rhombohedral CoNiTi2O6 (R3) | PET-OMat-S (machine-learned potential) (remark: not the ground state) | bulk modulus K 172 GPa
Cd3ZnTe4 (P-43m), As substituting for Te, 1 in 16 | GGA-PBE | ΔE_sub 1.34 eV